Computed values

* rock salt sodium bromide in Fm-3m, No. 225, 3 GPa: DFT-PBE conduction-band effective mass 0.30 mₑ
* indium gallium aluminum nitride (In2GaAlN4) in P3m1, No. 156, +1.6% (0001) biaxial strain, out-of-plane dimension fixed: DFT-PBEsol conduction-band effective mass 0.08 mₑ
* Mg5HgSe5Te in P3m1, No. 156: DFT-PBEsol conduction-band effective mass 0.13 mₑ
* W2Mo2SSe7 in Pm, +1.5% biaxial strain in the (001) plane: r2SCAN+rVV10 conduction-band effective mass 0.72 mₑ
* InBN2 in P3m1, No. 156: DFT-PBE conduction-band effective mass 0.18 mₑ
* In2ClI in Amm2, No. 38: r2SCAN+rVV10 conduction-band effective mass 0.26 mₑ
* PbSiS4 in I-4, No. 82: DFT-PBE conduction-band effective mass 0.60 mₑ
* zirconium tin platinum sulfide (Zr2SnPtS8) in C2/m, No. 12: GFN1-xTB (tight binding) (remark: doubtful: the gap is so narrow that the bands may be inverted) conduction-band effective mass 0.50 mₑ
* silver lithium scandium chloride (Ag2LiScCl6) in Fm-3m, No. 225: MS2 conduction-band effective mass 0.39 mₑ
* magnesium cadmium aluminum oxide (MgCdAl4O8) in F-43m, No. 216: rSCAN conduction-band effective mass 0.35 mₑ
* zinc lead oxide (ZnPb3O4) in P4mm, No. 99, +0.5% [100] uniaxial strain: PBE+D3(BJ) conduction-band effective mass 0.45 mₑ
* Ga3Al3P2As4 in P3m1: DFT-PBEsol (remark: doubtful) conduction-band effective mass 0.10 mₑ
* titanium orthosilicate in P6_3mc, No. 186: DFT (LDA) conduction-band effective mass 2.74 mₑ
* hafnium oxide in P4_2/mnm, No. 136, with the lattice vectors of TiO2: PBEsol+U conduction-band effective mass 0.56 mₑ
* Cd2TiO4 in Pbam: DFT-PBE conduction-band effective mass 0.27 mₑ
* MgLa2TiO6 in P21/c, at 12 GPa: DFT-PBE conduction-band effective mass 1.93 mₑ
* lead titanium tin oxide (Pb2TiSnO6) in I4mm, No. 107, +1.5% (001) biaxial strain, out-of-plane dimension fixed: revPBE conduction-band effective mass 0.89 mₑ
* Al2PAs in F-43m, No. 216: DFT-PBEsol conduction-band effective mass 0.31 mₑ
* lanthanum lead sulfide (La2PbS4) in I-42d, No. 122, biaxial ε_∥ = -2.4%, (110) plane: DFT-PBEsol (remark: doubtful: the k-points may have missed a band edge, or a crossing of bands) conduction-band effective mass 0.97 mₑ
* lead sulfide, two-dimensional crystal: revPBE conduction-band effective mass 0.15 mₑ
* hafnium zirconium sulfide (Hf3Zr2S10), two-dimensional crystal, uniaxial ε = +1.5% along the shortest lattice translation: DFT-PBEsol (remark: doubtful) conduction-band effective mass 0.49 mₑ
* zirconium disulfide in P-3m1, No. 164: DFT (LDA) conduction-band effective mass 0.52 mₑ
* WMoS2Se2 in P-3m1, No. 164, +1% axial strain along [1-100] at fixed cross-section: r2SCAN+D3(BJ) (remark: doubtful) conduction-band effective mass 0.72 mₑ
* thenardite (sodium sulfate), biaxial ε_∥ = +3%, (001) plane: DFT-PBEsol conduction-band effective mass 0.53 mₑ